At the DFT (LDA) level, BaSrZr<sub>2</sub>O<sub>6</sub> (R3m) (under 5 GPa pressure) shows a computed smallest valence-to-conduction band gap at the same k-point of 3.211 eV.
At the DFT-r2SCAN level, MoWCoAl6 (P2) shows an average distance from the Mo site to its 14 nearest neighbors of 2.854 Å.
According to DFT-PBEsol, Nb5Mn4Ni (P4/mmm) has a density of states N(E) averaged over approximately E<sub>F</sub> ± 0.2 eV of 0.679 states/eV per atom.
According to DFT-HSE06, Th3P4-type hafnium(IV) nitride has a computed bandgap energy of 1.95 eV. In the lab, it shows a band gap of 1.8 eV (cubic (c-Hf3N4)).
At the DFT-PBEsol level, VNbFe<sub>4</sub> (F-43m) (fixed VReFe<sub>4</sub> cell) (remark: doubtful) shows a bulk modulus B<sub>0</sub> of 298 GPa.
At the DFT-HSE06 level, Hf<sub>2</sub>MnCo<sub>3</sub> (R-3m) (-1% equibiaxial strain in (0001)) shows a computed bandgap energy of 0.00 eV.
According to TPSS, Na2AgTlF6 (R3) (remark: doubtful) has a harmonic average of the effective mass of holes over crystal directions of 6.405 mₑ.
According to mBEEF, Nb8Si (I4/mmm) has an atomic volume of 17.1 Å3/atom.
At the DFT (LDA) level, Zn<sub>3</sub>S<sub>2</sub>Te (P6<sub>3</sub>mc) (remark: doubtful: the gap is so narrow that the bands may be crossed or inverted) shows a computed bandgap energy of 0.12 eV.
At the DFT-r2SCAN level, Hg2Cd2S2TeSe (P1) shows a volumetric mass density of 6.429 g cm⁻³, a mean nearest-neighbour (NN) spacing of 2.607 Å, an a-axis length of 7.512 Å, a lattice constant b of 7.517 Å and a c-axis lattice parameter of 14.42 Å.
According to MACE-MPA-0 (machine-learned potential), PtPdSi<sub>2</sub> (P2<sub>1</sub>/m) (-3% equibiaxial strain in (100)) has a strain energy of 24.71 meV/atom and an avg. in-plane stress (+ = tension) of -9.059 GPa.
According to DFT-PBEsol, D03 trimanganese silicide (remark: doubtful) has a density of states N(E) averaged over approximately E<sub>F</sub> ± 0.2 eV of 0.985 states/eV per atom, an average electron speed at the Fermi level of 1.806 10⁵ m/s, a spin polarization P close to the Fermi level of 73.37 %, a largest atomic spin magnetic moment of 2.239 μ_B, an E<sub>MCA</sub> (positive: easy axis, negative: easy plane) of 0.000 meV/atom and a MCA energy density (+ easy axis, − easy plane) of 0.000 MJ/m³. In the lab, it shows an ordered moment of 1.7 μB (DO3, for Mn, B site, neutron diffraction).